First-principles data

16-formula-unit anatase TiO2 cell containing 1 substitutional Er_Ti and 1 interstitial H_i, fully optimized lattice, most stable atomic arrangement found by PBEsol (remark: the same calculation in r2SCAN+rVV10 missed its lab check; the rutile cell can't hold a distortion that may lower it; these methods wrongly put other TiO2 phases below rutile) => energy relative to rutile -50.4 meV per formula unit
anatase TiO2 with 1 Ga for Ti and 1 V for Ti in 16 formula units, lowest arrangement found, stress-free by r2SCAN+rVV10 (remark: this method missed its lab check; these methods wrongly put other TiO2 phases below rutile) => energy relative to rutile 20.1 meV per formula unit
anatase cell of 12 TiO2 units with B occupying 3 of the Ti sites and 1 of the interstitial sites, fully optimized lattice, most stable atomic arrangement found by PBEsol (remark: the same calculation in r2SCAN+rVV10 missed its lab check; the rutile cell is partly reconstructed; the rutile cell can't hold a distortion that may lower it; these methods wrongly put other TiO2 phases below rutile) => energy relative to rutile -1.8 meV per formula unit
TiO2:Ga,Mo (α-PbO2 type, 2 Ga_Ti + 1 Mo_Ti per 16 f.u.), fully optimized lattice, most stable atomic arrangement found by HSE06 on r2SCAN+rVV10 geometries (remark: the same calculation in r2SCAN+rVV10 missed its lab check; these methods wrongly put other TiO2 phases below rutile; the α-PbO2-type cell's phonons weren't tested) => energy relative to rutile -4.4 meV per formula unit